Computed values

- hexagonal Ti4AsN3 (space group P63/mmc): r²SCAN (ρλ)_max (worst transport axis) 22.6 ×10⁻¹⁶ Ω m²
- Ta2V3Ga (space group R-3m): r²SCAN (ρλ)_max (worst transport axis) 11.7 ×10⁻¹⁶ Ω m²